DFT results

Crystal  Space group  Theory  Onset of direct absorption at 1 per μm [eV]  Computed onset above band gap [eV]  Onset of direct absorption at 10 per μm [eV]  Direct absorption at 589 nm [per μm]  Efficiency of an ideal solar cell 0.5 μm thick by direct absorption [%]
NaLiHgBr$_{4}$  No. 74  r2SCAN+rVV10 shifted to the HSE06 gap  2.96  0.05  3.66  0.00  5.0
Ba2AlO3F  P4/nmm  r2SCAN shifted to the HSE06 gap  5.41  0.95  6.13  0.00  0.0
Ni$_{5}$(SeO$_{3}$)$_{4}$Cl$_{2}$  No. 2  r2SCAN+U shifted to the HSE06 gap  4.53  0.35  5.19  0.00  0.0
BaMgSiS4  P21/m  r2SCAN shifted to the HSE06 gap  4.16  0.63  4.76  0.00  0.2